Computed values

r2SCAN run on cubic Fe4TaTi in F-43m finished: volume = 13.3 Å³/atom
r2SCAN run on orthorhombic Al2O4Sn in Ama2 finished: hole mass (along c) = 2.0 m_e, hole mass (along b) = 2.5 m_e, hole mass (along a) = 5.6 m_e
r²SCAN with spin–orbit coupling run on monoclinic C5H6N4O3 in P2_1/c finished: valence spin splitting = 0.00 meV, valence spin splitting coefficient α = 0.00 eV Å, conduction spin splitting = 0.00 meV, conduction spin splitting coefficient α = 0.00 eV Å
r2SCAN run on trigonal F9HgLi2Rb3 in P-3m1 finished: electron mass (in the ab plane) = 3.8 m_e, electron mass (along c) = 6.1 m_e
r2SCAN run on cubic CuGaNiSc in F-43m finished: volume = 13.9 Å³/atom
r²SCAN+U run on rhombohedral Be2CrF8K in R-3 finished: electron density of states mass = 35 m_e, effective density of conduction states at 300 K = 5.3e+21 per cm³, distance to the next conduction band of its spin = 0.00 eV, distance to the conduction bottom of the other spin = 0.82 eV, hole density of states mass = 26 m_e, effective density of valence states at 300 K = 3.3e+21 per cm³
r²SCAN shifted to the HSE06 gap run on Sr2CaF7 in C2/m finished: refractive index at 589 nm (at 34° from c) = 1.30, refractive index at 589 nm (at 36° from a) = 1.73, refractive index at 589 nm (along b) = 2.02
r2SCAN run on tetragonal Cs2In9Rb in I-4m2 finished: energy above hull = 2 meV/atom, cohesive energy = 2.25 eV/atom, density = 5.40 g/cm³
r²SCAN+rVV10 run on monoclinic C12H12N2S2 in P2_1 finished: elastic constant (C46) = -0.6 GPa
r2SCAN run on tetragonal ordered YTaGe0.5Si0.5 in P4mm finished: field gradient Vzz (Ta) = 6.38 ×10²¹ V/m², field gradient's asymmetry (Ta) = 0.21, quadrupole coupling size (Ta) = 489 MHz, highest NQR line (Ta) = 104 MHz, field gradient Vzz (Ge) = 0.17 ×10²¹ V/m², field gradient's asymmetry (Ge) = 0.00
r2SCAN run on trigonal Ba3CuO9Te2 in P-3m1 finished: volume = 14.3 Å³/atom
HSE06 run on tetragonal La2N2Se2Zr in I4/mmm finished: calculated least direct gap = 1.56 eV, calculated band gap with spin-orbit coupling = 1.49 eV
r2SCAN run on triclinic B3NaS5 in P1 finished: volume = 19.3 Å³/atom
r²SCAN+rVV10 run on tetragonal H4IP in P4/nmm finished: shear modulus = 9.6 GPa, Young's modulus = 24.3 GPa, Poisson ratio = 0.26, density = 2.98 g/cm³, hydrostatic bulk modulus = 16.9 GPa, universal anisotropy index = 0.91; vs experiment: density = 2.86 g/cm³ (298 K)
r²SCAN+rVV10 run on orthorhombic RbF·2H2O in Pmc2_1 finished: nearest neighbours (O–H) = 0.98 Å, nearest neighbours (H–F) = 1.69 Å, nearest neighbours (Rb–O) = 2.83 Å
r2SCAN run on monoclinic Cu2F8Zn in P2_1/c finished: volume = 12.0 Å³/atom
r²SCAN+U+rVV10 run on WCl3 in P1 finished: mean Bader charge (W) = 1.55 e, mean Bader charge (Cl) = -0.52 e
r²SCAN+rVV10 run on C10H20ClNO3 in Cc finished: nearest neighbours (H–O) = 0.98 Å, nearest neighbours (C–H) = 1.08 Å, nearest neighbours (C–O) = 1.21 Å, nearest neighbours (C–N) = 1.49 Å, nearest neighbours (H–Cl) = 1.96 Å
r²SCAN+rVV10 run on hexagonal EuAu3(CN)6·3H2O in P6_3/mcm finished: bulk over shear modulus = 3.68, longitudinal sound speed = 3.37 km/s, transverse sound speed = 1.51 km/s, mean sound speed = 1.70 km/s, Debye temperature = 215 K, minimum lattice thermal conductivity = 0.64 W/(m K)
HSE06 run on orthorhombic SSe3SnZr in Pmn2_1 finished: calculated least direct gap = 0.94 eV, calculated band gap with spin-orbit coupling = 0.39 eV, calculated least direct gap with spin-orbit coupling = 0.83 eV
r2SCAN run on orthorhombic AsO5Ta in Pnma finished: quadrupole coupling size (As) = 10.8 MHz, highest NQR line (As) = 5.80 MHz
r²SCAN+rVV10 run on monoclinic AgCl3CsNa in P2_1/m finished: mean electron effective mass = 0.60 m_e
r2SCAN run on orthorhombic Ca2P3Pd3 in Immm finished: formation energy = -1.02 eV/atom
r²SCAN+rVV10 run on hexagonal CmHAt2 in P6_3/mmc finished: mean electron effective mass = 43.00 m_e
r2SCAN run on tetragonal Fe2NiPt3 in P4/mmm finished: mean Bader charge (Fe) = 0.78 e, mean Bader charge (Ni) = 0.39 e, mean Bader charge (Pt) = -0.65 e
r²SCAN+rVV10 run on monoclinic CePm2S6Tl3 in C2/m finished: formation energy = -1.69 eV/atom
r2SCAN run on Sr2GaSn3 in Pmm2 finished: wavelength (dip in reflectance) = 720 nm, reflectance (dip in reflectance) = 41 %
r²SCAN+rVV10 run on monoclinic As2BiLa4P in P2/m finished: interband ε2 (3 eV) = 9.8, interband ε2 (5 eV) = 8.2
r2SCAN run on monoclinic AgIr3La6 in P2_1/m finished: mean Bader charge (La) = 1.26 e, mean Bader charge (Ir) = -2.08 e, mean Bader charge (Ag) = -1.34 e
r2SCAN run on rhombohedral B4Ga3O12Sn in R32 finished: net magnetic moment = 0.00 μB/atom
r2SCAN run on monoclinic NiW in P2_1/m finished: states at the Fermi level = 0.84 per eV per atom
r2SCAN run on cubic B12Ho in Fm-3m finished: absorption of a small sphere in water (400 to 700 nm) = 11 μm²/μm³, absorption of a small sphere in water (700 to 1350 nm) = 17 μm²/μm³